{"compound": "Cu", "space_group": "Fm-3m, no. 225", "system": "randomly distributed Si_Cu substitutional defects, 5.8 defects per 100 lattice sites, static lattice, directionally averaged", "method": "r2SCAN + Kubo-Greenwood on PBEsol geometries", "remark": "not checked against measurements", "residual electrical resistivity [μΩ-cm]": 15.5, "ρ_res/c (c = defect concentration) [μΩ cm per % of sites]": 2.7}
{"compound": "Ru", "space_group": "P6_3/mmc, no. 194", "system": "randomly distributed H interstitials, 6.2 defects per 100 lattice sites, static lattice, directionally averaged", "method": "LDA + Kubo-Greenwood on PBEsol geometries", "remark": "not checked against measurements", "residual electrical resistivity [μΩ-cm]": 1.9, "ρ_res/c (c = defect concentration) [μΩ cm per % of sites]": 0.30}
{"compound": "Pd2Si", "space_group": "P-62m, no. 189", "system": "randomly distributed Pd_Si substitutional defects, c = 5.8/100 per lattice site, or 17% relative to Si sites only, static ions, directional average", "method": "r2SCAN + Kubo-Greenwood on PBEsol geometries", "remark": "not checked against measurements; part may come from the host's own distortion; many defects may have changed form on relaxing", "residual electrical resistivity [μΩ-cm]": 80.0, "ρ_res/c (c = defect concentration) [μΩ cm per % of sites]": 14}
{"compound": "Rh", "space_group": "Fm-3m", "system": "randomly placed P atoms on Rh sites, 5.8 per 100 lattice sites, atoms at rest, averaged over directions", "method": "PBEsol + Kubo-Greenwood", "remark": "not checked against measurements", "residual electrical resistivity [μΩ-cm]": 24.4, "ρ_res/c (c = defect concentration) [μΩ cm per % of sites]": 4.2}
{"compound": "ZrN", "space_group": "Fm-3m, no. 225", "system": "randomly distributed Al_Zr substitutional defects, c = 2.9/100 per lattice site, or 6% relative to Zr sites only, static ions, directional average", "method": "LDA + Kubo-Greenwood on PBEsol geometries", "remark": "not checked against measurements", "residual electrical resistivity [μΩ-cm]": 12.3, "ρ_res/c (c = defect concentration) [μΩ cm per % of sites]": 4.3}
{"compound": "TiC", "space_group": "Fm-3m", "system": "randomly placed N atoms on C sites, 12.0 per 100 lattice sites, or 24% of the C sites, atoms at rest, averaged over directions", "method": "PBEsol + Kubo-Greenwood", "remark": "not checked against measurements; the extrapolation to zero broadening is over 20% unsure; unreliable and perhaps mostly an artifact, as the method gives even the perfect crystal a sizable resistivity", "residual electrical resistivity [μΩ-cm]": 14.6, "ρ_res/c (c = defect concentration) [μΩ cm per % of sites]": 1.2}
{"compound": "non-crystalline Ti72Si18N10", "system": "liquid-quenched, without atomic vibrations", "method": "PBEsol + Kubo-Greenwood", "remark": "the same calculation in r2SCAN missed its lab check on glasses; a learned potential made the glass", "ρ0 [μΩ-cm]": 186}
{"compound": "Ta2N", "space_group": "P-3m1, no. 164", "system": "randomly distributed W_Ta substitutional defects, c = 12.1/100 per lattice site, or 18% relative to Ta sites only, static ions, directional average", "method": "PBEsol + Kubo-Greenwood", "remark": "not checked against measurements; a cell changed shape, which a film might not allow", "residual electrical resistivity [μΩ-cm]": 29.5, "ρ_res/c (c = defect concentration) [μΩ cm per % of sites]": 2.4}
{"compound": "HfN", "space_group": "Fm-3m", "system": "randomly placed C atoms on N sites, 2.9 per 100 lattice sites, or 6% of the N sites, atoms at rest, averaged over directions", "method": "r2SCAN + Kubo-Greenwood on PBEsol geometries", "remark": "not checked against measurements", "residual electrical resistivity [μΩ-cm]": 2.0, "ρ_res/c (c = defect concentration) [μΩ cm per % of sites]": 0.69}
{"compound": "Co", "space_group": "P6_3/mmc, no. 194", "system": "randomly distributed H interstitials, c = 6.2/100 per lattice site, FM starting guess, static ions, averaged over current directions, 1/ρ = 1/ρ_↑ + 1/ρ_↓", "method": "LDA + Kubo-Greenwood on PBEsol geometries", "remark": "not checked against measurements; the extrapolation to zero broadening is over 20% unsure; may be somewhat high, as the method gives the perfect crystal a resistivity too; spin mixing could raise it; functionals differ widely on it", "residual electrical resistivity [μΩ-cm]": 4.9, "ρ_res/c (c = defect concentration) [μΩ cm per % of sites]": 0.78}
{"compound": "TiSi", "space_group": "Pnma, no. 62", "system": "randomly distributed Si_Ti substitutional defects, c = 12.0/100 per lattice site, or 24% relative to Ti sites only, static ions, directional average", "method": "PBEsol + Kubo-Greenwood", "remark": "not checked against measurements; may be somewhat high, as the method gives the perfect crystal a resistivity too; the host has few or slow carriers, so it may be off severalfold; the lattice partly rebuilt itself on relaxing", "residual electrical resistivity [μΩ-cm]": 168, "ρ_res/c (c = defect concentration) [μΩ cm per % of sites]": 14}
{"compound": "amorphous Rh65Al35", "system": "melt-quenched, atoms at rest", "method": "r2SCAN + Kubo-Greenwood on PBEsol geometries", "remark": "this method missed its lab check on glasses; a learned potential made the glass", "ρ0 [μΩ-cm]": 138}
{"compound": "TiSi2", "space_group": "Fddd", "system": "randomly placed Ti atoms on Si sites, 11.9 per 100 lattice sites, or 18% of the Si sites, atoms at rest, averaged over directions", "method": "r2SCAN + Kubo-Greenwood on PBEsol geometries", "remark": "not checked against measurements; a cell changed shape, which a film might not allow", "residual electrical resistivity [μΩ-cm]": 169, "ρ_res/c (c = defect concentration) [μΩ cm per % of sites]": 14}
{"compound": "TiN", "space_group": "Fm-3m", "system": "randomly placed H atoms on N sites, 2.9 per 100 lattice sites, or 6% of the N sites, atoms at rest, averaged over directions", "method": "PBEsol + Kubo-Greenwood", "remark": "not checked against measurements", "residual electrical resistivity [μΩ-cm]": 39.5, "ρ_res/c (c = defect concentration) [μΩ cm per % of sites]": 14}
{"compound": "NiSi2", "space_group": "Fm-3m, no. 225", "system": "randomly distributed Ni_Si substitutional defects, c = 5.8/100 per lattice site, or 9% relative to Si sites only, static ions, directional average", "method": "LDA + Kubo-Greenwood on PBEsol geometries", "remark": "not checked against measurements; over 15% unsure, as the sampled cells differ", "residual electrical resistivity [μΩ-cm]": 52.9, "ρ_res/c (c = defect concentration) [μΩ cm per % of sites]": 9.1}
{"compound": "TaN", "space_group": "Fm-3m", "system": "randomly placed N vacancies, 5.8 per 100 lattice sites, or 12% of the N sites, atoms at rest, averaged over directions", "method": "r2SCAN + Kubo-Greenwood on PBEsol geometries", "remark": "not checked against measurements; may be somewhat high, as the method gives the perfect crystal a resistivity too; the perfect host distorts too; part may come from the host's own distortion", "residual electrical resistivity [μΩ-cm]": 99.9, "ρ_res/c (c = defect concentration) [μΩ cm per % of sites]": 17}
{"compound": "amorphous Mo65P35", "system": "melt-quenched, atoms at rest", "method": "PBEsol + Kubo-Greenwood", "remark": "the same calculation in r2SCAN missed its lab check on glasses; a learned potential made the glass", "ρ0 [μΩ-cm]": 148}
{"compound": "non-crystalline Ir80B20", "system": "liquid-quenched, without atomic vibrations", "method": "PBEsol + Kubo-Greenwood", "remark": "the same calculation in r2SCAN missed its lab check on glasses; a learned potential made the glass", "ρ0 [μΩ-cm]": 105}
{"compound": "Pt2Al3", "space_group": "P-3m1, no. 164", "system": "random vacancies on the Al sublattice, c = 6.0/100 per lattice site, or 10% relative to Al sites only, static ions, directional average", "method": "PBEsol + Kubo-Greenwood", "remark": "not checked against measurements; spin-orbit coupling, which is left out, would probably raise it", "residual electrical resistivity [μΩ-cm]": 45.4, "ρ_res/c (c = defect concentration) [μΩ cm per % of sites]": 7.6}
{"compound": "WSi2", "space_group": "I4/mmm, no. 139", "system": "random vacancies on the Si sublattice, c = 5.8/100 per lattice site, or 9% relative to Si sites only, static ions, directional average", "method": "LDA + Kubo-Greenwood on PBEsol geometries", "remark": "not checked against measurements; the host has few or slow carriers, so it may be off severalfold", "residual electrical resistivity [μΩ-cm]": 151, "ρ_res/c (c = defect concentration) [μΩ cm per % of sites]": 26}
{"compound": "TiAl", "space_group": "P4/mmm, no. 123", "system": "random vacancies on the Ti sublattice, c = 5.9/100 per lattice site, or 12% relative to Ti sites only, static ions, directional average", "method": "LDA + Kubo-Greenwood on PBEsol geometries", "remark": "not checked against measurements; a cell changed shape, which a film might not allow", "residual electrical resistivity [μΩ-cm]": 86.9, "ρ_res/c (c = defect concentration) [μΩ cm per % of sites]": 15}
{"compound": "PtSi", "space_group": "Pnma", "system": "antisite disorder, long-range order parameter 0.76, where 1 is ordered and 0 random, atoms at rest, averaged over directions", "method": "LDA + Kubo-Greenwood on PBEsol geometries", "remark": "not checked against measurements; the perfect host distorts too; part may come from the host's own distortion; the lattice partly rebuilt itself on relaxing; a cell changed shape, which a film might not allow", "residual electrical resistivity [μΩ-cm]": 202}
{"compound": "RuSi", "space_group": "Pm-3m, no. 221", "system": "randomly distributed Si_Ru substitutional defects, c = 6.1/100 per lattice site, or 12% relative to Ru sites only, static ions, directional average", "method": "r2SCAN + Kubo-Greenwood on PBEsol geometries", "remark": "not checked against measurements; many defects may have changed form on relaxing; not fully relaxed", "residual electrical resistivity [μΩ-cm]": 99.3, "ρ_res/c (c = defect concentration) [μΩ cm per % of sites]": 16}
{"compound": "Ir", "space_group": "Fm-3m, no. 225", "system": "randomly distributed P_Ir substitutional defects, 12.0 defects per 100 lattice sites, static lattice, directionally averaged", "method": "LDA + Kubo-Greenwood on PBEsol geometries", "remark": "not checked against measurements; spin-orbit coupling, which is left out, would probably raise it; many defects may have changed form on relaxing; not fully relaxed", "residual electrical resistivity [μΩ-cm]": 64.3, "ρ_res/c (c = defect concentration) [μΩ cm per % of sites]": 5.3}